Computed values

crystal  space group  method  V/N [A^3/atom]
cubic Li2RhH6  #225  r²SCAN  7.3
tetragonal ZnMnSe2  #115  r²SCAN  23.8